LaF3 (Pnma) by PBE → ρ 5.555 g/cm³, average nearest-neighbour interatomic distance 2.461 Å, unit-cell parameter a 6.993 Å, b lattice parameter 7.360 Å, length of lattice vector c 4.551 Å, average distance from the La site to its 8 nearest neighbors 2.479 Å [measured: LaF3 (P-3c1): density = 5.936 g/cm³]
HfTe5 (Cmcm), +2% biaxial strain in the (010) plane, other dimensions held by SevenNet-0+D3(BJ) (machine-learned potential) → strain energy Es 6.011 meV/atom, mean in-plane stress σ∥ (positive = tensile) 1.424 GPa
Co2Ir (C2/c) by PBE → formation energy 0.01 eV/atom
zeta-dimanganese nitride (Pbcn), uniaxial strain ∥ [001]: -1.2% by PET-OMat-S (machine-learned potential) → strain energy Es 0.901 meV/atom, longitudinal stress in uniaxial tension (+) or compression (−) -2.353 GPa